First-principles data

Q: What does LAK on r2SCAN geometries give for a Ga atom (bonded to 4 O; 3.49 Å from the defect) at an O vacancy holding one H (charge -1; as H on metal; the missing O was bonded to 2 Ga and 1 Zn; nearest metals Ga at 1.8 Å, Ga at 1.9 Å, Zn at 2.4 Å, Zn at 3.1 Å and Zn at 3.3 Å) in amorphous InGaZnO4 of low density (5.24 g/cm³) (remark: such values missed their lab check; a learned potential made the glass; metals trap two of the electrons, and in HSE06 such forms are almost never as stable as charge +1)?
A: The ⁷¹Ga quadrupolar coupling constant C_Q is 21.9 MHz.

Task: estimate the r2SCAN-D4//ωB97X-D3(BJ) result for dissociative ionization of gaseous Co(CO)(NO)(N₂) by electron impact to give Co(CO)(N₂) + NO⁺ + 2 e⁻ (remark: not checked against measurements; the double hybrid and the other functionals disagree).
Answer: thermochemical threshold at 0 K 11.80 eV

Task: estimate the r2SCAN+rVV10 result for one CO molecule in porous OSG (SiCOH) network of composition Si₂₇C₁₈O₄₅H₅₄ with three Si atoms for every two methyl groups (site of lowest insertion energy in one supercell, nearest atom of the unperturbed glass 2.96 Å from its center, tightest contact O–H 2.93 Å) (remark: not checked against measurements; the glass is a bond-switching model).
Answer: solution energy (relative to the free gas, negative if bound) -0.21 eV and zero-point energy correction to the solution energy 0.02 eV

Task: estimate the transition-state theory with Eckart tunneling on PW6B95-D3(BJ)//ωB97X-D3(BJ) result for the gas-phase reaction NH3 + SiH(OSiH3)3 → H2 + Si(NH2)(OSiH3)3 (second reactant: a molecular model of a hydride; surface modeled: silica) (remark: not checked against measurements).
Answer: log10 of the high-pressure-limit rate constant (cm³ molecule⁻¹ s⁻¹) at 100 °C -33.8, log10 of the high-pressure-limit rate constant (cm³ molecule⁻¹ s⁻¹) at 200 °C -29.6, log10 of the high-pressure-limit rate constant (cm³ molecule⁻¹ s⁻¹) at 300 °C -26.8 and log10 of the high-pressure-limit rate constant (cm³ molecule⁻¹ s⁻¹) at 400 °C -24.7

Q: What does r²SCAN give for the 12 O atoms (those within 4 Å of the defect) at an O vacancy (charge 0; the missing O was bonded to 1 In and 2 Ga; nearest metals Ga at 1.6 Å, Ga at 1.9 Å, In at 2.0 Å, Ga at 3.2 Å and In at 3.2 Å) in amorphous In-Ga-O with In:Ga = 3:1 (remark: not checked against measurements; a learned potential made the glass)?
A: The average defect-induced change in the initial-state O 1s binding energy of the same atoms is -0.03 eV.

Q: What does RPBE give for a Ge DB (Si3≡Ge•) near the relaxed-Si₀.₇₅Ge₀.₂₅(001)/SiO₂ interface (0.5 Å into the Si0.75Ge0.25 from interface 2, total charge 0, reaction: Ge• + H2 → Ge-H + H) (remark: one path at one site in one model; a doubtful saddle; no saddle lies above both ends; the same calculation in HSE06 missed its lab check)?
A: The E_TS relative to neutral DB + H₂(g) is 1.74 eV.

Q: What does rev-vdW-DF2 give for CCHC(C)CHCCHC* → CHCCHC(C)CHC* + C* on Ru(101̄1)?
A: The C···C distance in the TS, breaking bond is 1.91 Å, the magnitude of the TS imaginary frequency with the slab atoms held fixed is 274 cm^-1, the net QTAIM charge on the adsorbate in the transition state is -2.12 e and the zero-point energy correction to the forward activation energy is -0.05 eV.

Task: estimate the r²SCAN result for a nearest-neighbor O_N–v_N pair in alpha-gallium nitride (ground-state configuration along the migration path) (remark: the pair may not be bound; a rival form or path lies close; not checked against measurements).
Answer: algebraically smallest eigenvalue of P_ij, the elastic dipole tensor, in the +2 charge state with E_F at the valence-band edge (positive if the crystal expands) -3.5 eV, middle of the three eigenvalues of the elastic dipole P, charge state q = +2, Fermi level pinned at the VBM, P > 0 for expansion 1.8 eV and maximum eigenvalue of the elastic dipole tensor P_ij for q = +2 and E_F = E_VBM (positive = expansive) 2.6 eV

Q: What does transition-state theory on rev-vdW-DF2//r2SCAN+rVV10 give for bis(acetylacetonato)dicarbonylruthenium adsorbed on a full inhibitor layer of acetic acid (bound by AcOH + OH* → C2H3O2* + H2O; 3.4 per nm²), less one molecule per cell, on amorphous SiO2 with 4.1 OH per nm² (1.45 nm² cell) (remark: not checked against measurements; one patch of a glass that a learned potential made; the slab has a lower form; with estimated vibrations)?
A: The Arrhenius E_a for molecular desorption at 250 °C is 0.79 eV, the log10 of the rate constant for non-dissociative desorption in s⁻¹ at 150 °C is 9.3, the log10 of the rate constant for non-dissociative desorption in s⁻¹ at 250 °C is 11.1 and the log10 of the rate constant for non-dissociative desorption in s⁻¹ at 350 °C is 12.3.

Q: What does r²SCAN give for interstitial Ag in monoclinic HfO2 (P21/c) (in its lowest form at each charge) (remark: not checked against measurements)?
A: The relaxation volume ΔV_rel of the +1 charge state, Fermi energy at the valence band edge is 11.5 Å^3, the relaxation volume of the defect with charge +1, electron chemical potential at the CBM is 12.4 Å^3, the dE_f/dε_∥ ((001) biaxial strain, tension positive, charge state +1, E_F = E_VBM) is -168 meV/% and the strain derivative of the defect formation energy under uniaxial tension along [100], charge state +1, Fermi level at the VBM is -51 meV/%.

Task: estimate the r2SCAN with spin–orbit coupling + Boltzmann transport with a constant mean free path result for BaNi₂P₂ (I4/mmm, #139) (r2SCAN-relaxed structure) (remark: the same calculation in r2SCAN missed its lab check; a component's sign depends on the scattering that is assumed; so anisotropic that a polycrystal's value can lie far from the mean).
Answer: ordinary Hall effect (OHE) coefficient in a weak a-axis magnetic field at 295 K (negative for electrons) -1.18 ×10⁻¹⁰ m³/C, weak-field ordinary Hall constant at 295 K for a c-axis field (positive if hole-like) 0.403 ×10⁻¹⁰ m³/C and directionally averaged low-field Hall coefficient R_0 at T = 295 K -0.650 ×10⁻¹⁰ m³/C

Task: estimate the ωB97M-V/SMD//B3LYP-D4 result for the first intermediate in the aqueous cleavage of the Si-O bond of SiF3-OB(OH)3⁻ (a cluster model of borosilicate glass) by acid hydrolysis with H3O⁺ (3 further explicit waters, etchant at 1 mol/L, associative path; at this point: adduct).
Answer: WBI of the Si–O bond to the leaving group 0.75, net atomic charge of the silicon centre from intrinsic atomic orbitals 2.03 e and IAO charge q(O) of the leaving atom -0.90 e

Q: What does r2SCAN+rVV10 give for the reaction Co* + 2 Cl* + 2 THF(g) → Co vacancy + CoCl2(THF)2(g) at a top Co atom (originally bonded to 5 Cl) on CoCl₂(101̄4) (surface unit cell of 1.49 nm²) (remark: not checked against measurements)?
A: The energy change of the overall reaction per etched atom is 0.74 eV.

Q: What does r²SCAN give for an N vacancy in a stack of monoclinic HfO2(010) between TiN(001) electrodes with 7.5 more O per nm² (4.4 angstrom beneath interface no. 1 within the electrode, bonding partners 6 Ti, 9.4×10¹³ per square centimetre) (remark: one site in one model; only its sign was checked against measurements)?
A: The change in electron barrier height, ΔΦ_B,n (positive = higher EWF) is -0.01 eV.

Task: estimate the transition-state theory on rev-vdW-DF2//r2SCAN+rVV10 result for the reaction Mo(MeCp)(CO)2(NO) → O* + C8H7MoNO2* (Mo(MeCp)(CO)2(NO) = dicarbonyl(methylcyclopentadienyl)(nitrosyl)molybdenum) at a full inhibitor layer of acetic acid (bound by AcOH → C2H3O2* + ½ H2; 5.6 per nm²) on TiN (100), bare (A = 1.78 nm², P = 10 Pa) (remark: not checked against measurements; from a constrained structure, not a true saddle; its electronic state is in doubt; the final products' energy is unknown; the top may be a constrained point on the way into the layer; with estimated vibrations).
Answer: log10 of net reaction events per site per second at 150 °C, disregarding competing reactions -46.0, log10 of net reaction events per site per second at 250 °C, disregarding competing reactions -37.9 and log10 of net reaction events per site per second at 350 °C, disregarding competing reactions -32.3

Q: What does ωB97M-V//ωB97X-D3(BJ) give for AlHBr⁻(g) → AlH(g) + Br⁻(g) (remark: not checked against measurements)?
A: The D(0 K) is 1.31 eV.